DFT results

formula & theory & remark & ε_s \\
\hline
amorphous Sn45Al35Zn20 oxide & r2SCAN & a learned potential made the glass & 12.684 \\
Zn0.57Ga0.32Hf0.11O1.27 glass & r2SCAN & a learned potential made the glass & 14.144 \\